Computed values

When an Au_i center in β-trisilicon tetranitride (charge 0, spin 1/2, about C3h symmetry, nucleus: Si with 4 N at 1.73 to 1.74 Å, 3.96 Å from the atom with the most spin, mean of 6 alike) is calculated with PBEsol on HSE06 geometries (remark: the isotropic part lacks core polarization), the ²⁹Si a_iso is 0.17 MHz and the A_dip(²⁹Si) (A∥ = A_iso + 2A_dip) is -0.28 MHz.

When a Ti_Si center in 4H-carborundum in No. 186 (4H polytype, charge -1, spin 1/2, on the quasi-cubic site of Si, about C1 symmetry, nucleus: Si with 4 C at 1.84 to 1.91 Å, 3.02 Å from the atom with the most spin) is calculated with r2SCAN on HSE06 geometries (remark: not fully relaxed; sensitive to the k-mesh; rough, as it's sensitive to the k-mesh; the isotropic part lacks core polarization), the ²⁹Si a_iso is -51.8 MHz and the A_dip(²⁹Si) (A∥ = A_iso + 2A_dip) is -1.03 MHz.

We ran HSE06 on substitutional vanadium in Si (elemental silicon) (charge 0, spin 1/2, about D2d symmetry, nucleus: Si with 4 Si at 2.36 Å, 5.94 Å from the atom with the most spin, mean of 4 alike) (remark: the ground state is unsure; sensitive to the k-mesh; the isotropic part lacks core polarization) and found that its ²⁹Si a_iso is 4.73 MHz and its A_dip(²⁹Si) (A∥ = A_iso + 2A_dip) is 1.29 MHz.

When a Cu_Si center in α-quartz silicon(IV) oxide (charge -1, spin 1, about C2 symmetry, nucleus: Si with 4 O at 1.58 to 1.63 Å, 3.14 Å from the atom with the most spin, mean of 2 alike) is calculated with DD-PBE0 on HSE06 geometries (remark: the isotropic part lacks core polarization), the ²⁹Si a_iso is 0.10 MHz and the A_dip(²⁹Si) (A∥ = A_iso + 2A_dip) is -0.69 MHz.

We ran r2SCAN on HSE06 geometries on a V_N center in Si2N2O (disilicon dinitride oxide) in No. 36 (charge +2, spin 1/2, about C1 symmetry, nucleus: Si with 1 O at 1.62 Å and 3 N at 1.71 to 1.75 Å, 2.91 Å from the atom with the most spin) (remark: this charge is never the stable one; the isotropic part lacks core polarization) and found that its ²⁹Si a_iso is -14.0 MHz and its A_dip(²⁹Si) (A∥ = A_iso + 2A_dip) is -1.34 MHz.